Computed values

At the DFT-r2SCAN level, Pt4Pd5Zn4 (space group I4/m) shows a lattice parameter along the a axis of 9.674 Å, a c of 4.020 Å, a crystal density of 13.89 g/cc, an average nearest-neighbor distance of 2.598 Å and a minimum atomic pair distance r_min of 2.575 Å.
At the DFT-r2SCAN level, Li substituting for Ti (14-fold site) in Ti (space group P6/mmm) (2.78% Li) shows a lattice parameter along the a axis of 4.551 Å, a c of 2.830 Å, a ⟨dNN⟩ (dopant site, 14-fold coordination) of 2.972 Å and an atomic volume change ΔΩ/Ω0 of -0.538 %.
At the DFT-r2SCAN level, AuMg3N (space group Pm-3m) shows a lattice parameter along the a axis of 4.227 Å.
At the DFT-PBEsol level, CoCr2Ge (space group F-43m) (remark: doubtful) shows a lattice parameter along the a axis of 5.694 Å, a crystal density of 8.474 g/cc, an average nearest-neighbor distance of 2.466 Å and a minimum atomic pair distance r_min of 2.466 Å.